First-principles data

KCaNb2O6 (space group Cmmm), +3% shear strain between [010] and [001] by GGA-PBEsol → N(E) within ~0.2 eV of E_F 0.175 states/eV per atom, strain energy E_s 2.586 meV per atom, shear stress component 2.291 GPa
AgZnTe2 (space group I-42d, No. 122), -1.5% strain applied along the [110] axis by PET-OMat-S (machine-learned potential) → strain energy E_s 0.389 meV per atom, axial stress under uniaxial loading (tensile positive) -0.241 GPa